With PBE+D3(BJ), we obtain for an atomically thin sheet of 3R-NbS2 (2 layers) a mean distance to the nearest neighbour of 2.467 Å, a height between the outermost atoms of 9.065 Å and a mean spacing of the layers of 5.927 Å. With DFT-PBEsol, we obtain for the (11-20) surface of Re3N (space group P-6m2) (5.6 Å film) a mean distance to the nearest neighbour of 2.142 Å, a distance between the film's outermost nuclei of 4.234 Å and a shortest distance between two atoms of 1.973 Å. With DFT-PBE, we obtain for the tetragonal Ta2Si(101) surface (space group No. 140) (7.9 Å film) a mean distance to the nearest neighbour of 2.585 Å, a distance between the film's outermost nuclei of 6.289 Å and a shortest distance between two atoms of 2.500 Å. With rev-vdW-DF2, we obtain for an atomically thin sheet of monoclinic SnBiSbTe4 (space group No. 12) (1 layer) a mean distance to the nearest neighbour of 3.073 Å, a height between the outermost atoms of 11.28 Å, a lattice constant a of 4.374 Å and a lattice constant b of 7.587 Å. Calculations on the (100) surface of tetragonal LaOCl (space group P4/nmm) (10.2 Å film) with DFT-PBEsol yield a mean distance to the nearest neighbour of 2.552 Å, a distance between the film's outermost nuclei of 8.156 Å and a shortest distance between two atoms of 2.250 Å. Calculations on the orthorhombic Ta2AsP(100) surface (space group No. 44) (6.7 Å film) with DFT-PBEsol yield a mean distance to the nearest neighbour of 2.475 Å, a distance between the film's outermost nuclei of 5.367 Å and a shortest distance between two atoms of 2.363 Å. With DFT-r2SCAN, we obtain for the tetragonal ThGeO4(001) surface (space group No. 88) (5.7 Å film) a mean distance to the nearest neighbour of 1.859 Å, a distance between the film's outermost nuclei of 4.567 Å and a shortest distance between two atoms of 1.751 Å. With DFT-PBEsol, we obtain for the (100) surface of Si2CN4 (space group Aea2) (5.5 Å film) a mean distance to the nearest neighbour of 1.465 Å, a distance between the film's outermost nuclei of 4.203 Å and a shortest distance between two atoms of 1.200 Å. With DFT-PBEsol, we obtain for the (010) surface of CoWP (space group Pnma) (7.4 Å film) a mean distance to the nearest neighbour of 2.275 Å, a distance between the film's outermost nuclei of 5.772 Å and a shortest distance between two atoms of 2.185 Å. Calculations on a (001) film of NiGe (about 9 Å thick, with Al for the outermost Ge) with DFT-PBEsol yield a mean distance to the nearest neighbour of 2.323 Å, a height between the outermost atoms of 7.068 Å and a distance from a replaced site to the nearest atom of the rest of the film of 2.318 Å. Calculations on an atomically thin sheet of monoclinic Ga2Te2ClI (space group No. 10) (4 layers) with PBE+D3(BJ) yield a mean distance to the nearest neighbour of 2.485 Å, a height between the outermost atoms of 28.61 Å and a mean spacing of the layers of 7.576 Å. With DFT-PBEsol, we obtain for the (100) surface of MoGeSi (space group I4mm) (11.4 Å film) a mean distance to the nearest neighbour of 2.586 Å, a distance between the film's outermost nuclei of 9.859 Å and a shortest distance between two atoms of 2.512 Å. With DFT-PBEsol, we obtain for the monoclinic CoCu4(100) surface (space group No. 12) (7.3 Å film) a mean distance to the nearest neighbour of 2.456 Å, a distance between the film's outermost nuclei of 6.384 Å and a shortest distance between two atoms of 2.443 Å. With DFT-PBE, we obtain for the zinc-blende AlP(110) surface (space group No. 216) (7.8 Å film) a mean distance to the nearest neighbour of 2.349 Å, a distance between the film's outermost nuclei of 6.234 Å and a shortest distance between two atoms of 2.339 Å. Calculations on the cubic Li2AgPd(110) surface (space group No. 225) (6.3 Å film) with DFT (LDA) yield a mean distance to the nearest neighbour of 2.505 Å, a distance between the film's outermost nuclei of 4.750 Å and a shortest distance between two atoms of 2.423 Å. Calculations on an atomically thin sheet of rhombohedral PbSnI6 (space group No. 146) (2 layers) with PBE+D3(BJ) yield a mean distance to the nearest neighbour of 2.944 Å, a height between the outermost atoms of 10.08 Å and a mean spacing of the layers of 6.598 Å. Calculations on the hexagonal WTiSi2(010) surface (space group No. 187) (7.4 Å film) with DFT-PBE yield a mean distance to the nearest neighbour of 2.540 Å, a distance between the film's outermost nuclei of 5.849 Å and a shortest distance between two atoms of 2.497 Å. With DFT-PBEsol, we obtain for the orthorhombic WMo2(010) surface (space group No. 65) (6.7 Å film) a mean distance to the nearest neighbour of 2.653 Å, a distance between the film's outermost nuclei of 4.303 Å and a shortest distance between two atoms of 2.644 Å. Calculations on the cubic AgCdSb(110) surface (space group No. 216) (4.6 Å film) with DFT-PBEsol yield a mean distance to the nearest neighbour of 2.735 Å, a distance between the film's outermost nuclei of 2.576 Å and a shortest distance between two atoms of 2.698 Å. Calculations on the orthorhombic NiCu2(100) surface (space group No. 71) (6.2 Å film) with DFT-PBEsol yield a mean distance to the nearest neighbour of 2.417 Å, a distance between the film's outermost nuclei of 4.894 Å and a shortest distance between two atoms of 2.341 Å. With DFT-PBEsol, we obtain for the rhombohedral Ca2NI(11-20) surface (space group No. 166) (5.6 Å film) a mean distance to the nearest neighbour of 2.525 Å, a distance between the film's outermost nuclei of 4.782 Å and a shortest distance between two atoms of 2.182 Å. With DFT-PBE, we obtain for the trigonal MgZnSSe(11-20) surface (space group No. 156) (12.1 Å film) a mean distance to the nearest neighbour of 2.400 Å, a distance between the film's outermost nuclei of 10.83 Å and a shortest distance between two atoms of 2.287 Å. With DFT-PBE, we obtain for the tetragonal NaAlGe(100) surface (space group No. 129) (4.2 Å film) a mean distance to the nearest neighbour of 2.669 Å, a distance between the film's outermost nuclei of 2.248 Å and a shortest distance between two atoms of 2.523 Å. With DFT-PBEsol, we obtain for the monoclinic HfZrO4(010) surface (space group No. 11) (5.4 Å film) (remark: doubtful: the cell's symmetry or starting geometry may have kept it from a lower structure) a mean distance to the nearest neighbour of 2.068 Å, a distance between the film's outermost nuclei of 4.606 Å and a shortest distance between two atoms of 2.009 Å.